According to HSE06-D3(BJ)//r2SCAN+rVV10 with a ωB97M-V cluster correction, the etch step (*O)3Si(OH) + HF(g) + H2O(g) → (*O)2SiF(OH) + *OH + H2O(g) (HF breaking the Si-O back bond, with H2O as the proton's relay) on amorphous SiO2 bearing 2.1 trimethylsiloxy groups and 2.1 OH groups per nm² (Si site with initial Si-O bond lengths of 1.60, 1.61, 1.62 and 1.65 Å, cleavage of the 1.61 Å bond, 1.45 nm² surface cell) (remark: not checked against measurements; one patch of a glass that a learned potential made; one site of one small amorphous model) has a total adsorption energy of the two co-adsorbed reactants (negative for exothermic adsorption) of -1.06 eV and an E_rxn (non-interacting products minus non-interacting reactants) of 0.79 eV.
At the RPBE//r2SCAN+rVV10 level, the etch step (*N)SiF3 + HF(g) + HF(g) → *NH + HF(g) + SiF4(g) (HF breaking the last Si-N back bond, with a second HF as the proton's relay; once the site has reacted with 2 HF) on a-Si3N4 slab carrying 4.3 F and 4.3 NH per nm² of surface (scission of the 1.68 Å bond at the Si with starting bonds Si-F 1.57, 1.57, 1.58 Å and Si-N 1.68 Å, in-plane cell area 1.16 nm²) (remark: not checked against measurements; a proton is already shared or passed in the adsorbed state; one patch of a glass that a learned potential made; one site of one small amorphous model; the reference surface relaxed to a lower form; the surface is metastable, as it has a lower form) shows a total adsorption energy of the two co-adsorbed reactants (negative for exothermic adsorption) of -0.58 eV.